Calculated properties

formula  symmetry  system  theory  remark  result
TaHfN2  P-6m2, #187  (11-20) face, 7.6 Å film  vdW-DF2  -  work function 3.9 eV
ordered Bi2Te0.25Se0.75  P3m1, #156  In substitutional on Bi (site 6 of 8), 1 in 32  PBE+D3(BJ)  doubtful  substitution energy 0.4 eV
HfZrO4  I-4m2  F substituting for O (next to 1 Hf and 2 Zr), 25% F  PBEsol  doubtful: the moment doesn't fit the electron count, so bands are partly filled on this k-mesh  calculated maximum gap around the Fermi energy 3.829 eV; calculated highest occupied to lowest unoccupied eigenvalue gap 0.000 eV
L12 Zn3Ti  -  (111) face, 8.9 Å film  PBEsol  -  work function 4.1 eV
Si3C  Pmn21, #31  (100) face, 5.0 Å film  PW91  doubtful: it includes the strain energy of another functional's geometry  specific surface energy 1.3 J/m^2
ordered Sc0.6Al0.4N  C2/m, #12  (100) face, 8.8 Å film  PBE  doubtful: it includes the strain energy of another functional's geometry  specific surface energy 3.3 J/m^2
Sn4SeSO6  R3m, #160  -  r²SCAN  -  formation enthalpy -1.3 eV per atom
alpha-MoO3  Pnma  sheet, 1 layer  rev-vdW-DF2  -  hole eff. mass (directional harmonic avg.) 1.201 mₑ
CaBeZnGe2  P4/nmm  -  PET-MAD-S 1.6 (machine-learned potential)  -  volume per atom 17 Å³/atom
Ga6Te2SSe3  -  two-dimensional structure  PBE  -  average two-dimensional elastic modulus E_2D 62.56 N/m
Co2VTiSi2  Pmn21, #31  neutral Si on the Co site (site 2 of 2), 24-atom cell, from the pure elements  r²SCAN  -  E_f 0.6 eV
Sn2VS3Se3  Cm, #8  two-dimensional structure, 1 layer  LDA  doubtful: it includes the strain energy of another functional's geometry  formation enthalpy -0.4 eV per atom